{"compound": "PbTiCl3I3", "system": "sheet", "method": "PBEsol", "electron affinity [eV]": 5.1}
{"compound": "CoCuAl2", "space_group": "Fm-3m", "method": "PBEsol", "volume [Å³ per atom]": 12}
{"compound": "Nb2CSi", "space_group": "R-3m", "method": "PET-OMAD-S (machine-learned potential)", "elastic constant C11 [GPa]": 240.9, "elastic constant C12 [GPa]": 127.5, "elastic constant C13 [GPa]": 156.6, "elastic constant C33 [GPa]": 281.2, "elastic constant C44 [GPa]": -8.44}
{"compound": "Mn6GaBi", "space_group": "P-6m2", "method": "SevenNet-0 (machine-learned potential)", "volume [Å³ per atom]": 14}